Simulation summary

Cl at the 70° (10 -6 -4 1)/(8 -6 -2 -9) asymmetric GB in hcp Ru, lowest arrangement found, 1.99 solute atoms per nm²
functional: LAK + Landauer transport
remark: the same calculation in r2SCAN missed its lab check on pure metals' clean boundaries; the solute changed the boundary's structure
change in specific resistance relative to the clean grain boundary: 0.154 fΩ m²
RA: 0.919 fΩ m²
⟨R⟩ for electrons impinging from the (10 -6 -4 1) grain: 56.6 %
⟨R⟩ for electrons impinging from the (8 -6 -2 -9) grain: 61.8 %
conductance per area from the Landauer formula: 0.6442 ×10¹⁵ S/m²

S at the Σ7 (321)[-111] symmetric tilt grain boundary in bcc Mo, interstitial, 5.38 solute atoms per nm²
functional: LAK + Landauer transport
remark: the same calculation in r2SCAN missed its lab check on pure metals' clean boundaries; may not be converged
change in specific resistance relative to the clean grain boundary: 0.367 fΩ m²
RA: 1.17 fΩ m²
mean reflection coefficient for electrons: 57.3 %
conductance per area from the Landauer formula: 0.4898 ×10¹⁵ S/m²

O interstitial at the asymmetric Σ27 (1 -4 1)/(-11 -4 5) grain boundary in fcc Cu (35.4° misorientation), 91 sites prescreened with a machine-learned potential, this one at rank 30 from the most stable, 1.23 solute atoms per square nanometre
functional: r2SCAN + Landauer transport
remark: this method missed its lab check on pure metals' clean boundaries
change in specific resistance relative to the clean grain boundary: 0.153 fΩ m²
RA: 0.320 fΩ m²
mean reflection coefficient for electrons: 26.5 %
conductance per area from the Landauer formula: 0.8305 ×10¹⁵ S/m²